DFT results

1. an O vacancy near the interface of SiO2 on Si(001), 0.0 Å into the Si from interface 1, total charge 0, reaction: among the atoms of Si-Si + HCl, a step that breaks Si-Si and Cl-H and forms Si-H, Si-H and Si-Cl: HISS (remark: one path at one site in one model; a more direct path may be much lower; not checked against measurements) TS energy referenced to the separated reactants, neutral site and gas-phase HCl 2.16 eV